Simulation summary

formula & space group & theory & result \\
\hline
TiVZn2 & P4/mmm & DFT-r2SCAN & interband ε2 (3 eV) 14; interband ε2 (5 eV) 5.6 \\
RbNbCl$_6$ & R-3 & DFT-HSE06 & theoretical least direct gap 3.37 eV; theoretical band gap with spin-orbit coupling 3.31 eV \\
LaPtAu$_{11}$ & C2/m & DFT-r2SCAN & resistivity times mean free path along worst axis 32.1 ×10⁻¹⁶ Ω m² \\
CrO(PO$_4$) & P-1 & r²SCAN+U+rVV10 & theoretical band gap 0.1 eV \\
Sm$_2$Zn$_6$Ge$_3$ & P-62m & DFT-r2SCAN & resistivity times mean free path along worst axis 72.6 ×10⁻¹⁶ Ω m² \\
Y$_3$Fe$_8$Al & R3m & DFT-r2SCAN & electrons per atom (filled shells, Y 4d) 2.4; band centre from the Fermi level (filled shells, Y 4d) -2.05 eV; electrons per atom (filled shells, Fe 3d) 6.7; band centre from the Fermi level (filled shells, Fe 3d) -2.36 eV; electrons per atom (filled shells, Al 3p) 2.6; band centre from the Fermi level (filled shells, Al 3p) -2.70 eV \\
Zr6NiZn5 & Immm & r²SCAN + spin-orbit coupling & magnetic anisotropy constant 0.021 MJ/m³; magnetic anisotropy energy 0.028 meV per magnetic atom; spin magnetisation 0.10 T \\
Mg$_3$Al & Pm-3m & DFT-r2SCAN & reflectance (450 nm) 86 %; reflectance (550 nm) 85 %; reflectance (633 nm) 82 %; reflectance (650 nm) 82 % \\
C8H22I6N2 & P-1 & r²SCAN+rVV10 & elastic constant (C11) 24.0 GPa; elastic constant (C12) 7.8 GPa; elastic constant (C13) 19.8 GPa; elastic constant (C22) 17.5 GPa; elastic constant (C23) 6.1 GPa; elastic constant (C33) 25.2 GPa \\
Na$_4$Pd$_3$O$_8$ & R-3m & DFT-r2SCAN & energy above hull 46 meV/atom; cohesive energy 3.68 eV/atom; density 4.86 g/cm³ \\
Co12SmB6 & R-3m, No. 166 & DFT-r2SCAN & site moments without 4f moments (Sm) -0.09 μB; site moments without 4f moments (B) -0.07 μB \\
Ca$_8$Pd$_2$Sn & C2/m & DFT-r2SCAN & elastic constant (C44) 14.6 GPa; elastic constant (C55) 19.5 GPa; elastic constant (C66) 0.8 GPa; elastic constant (C15) -3.6 GPa; elastic constant (C25) 2.1 GPa; elastic constant (C35) 2.3 GPa \\
HfZr3C2 & P-3m1 & DFT-r2SCAN & states at the Fermi level 0.55 per eV per atom \\
NbVS2 & Pnma & DFT-r2SCAN & mean Bader charge (Nb) 1.30 e; mean Bader charge (V) 1.18 e; mean Bader charge (S) -1.24 e \\
Na2PO2N & Cmc21 & DFT-r2SCAN & energy above hull 0.0 meV/atom; cohesive energy 4.53 eV/atom; density 2.73 g/cm³ \\
NaEu2AlP3 & C2/m & DFT-r2SCAN & magnetisation 1.02 T; spin polarisation at Fermi level 88 % \\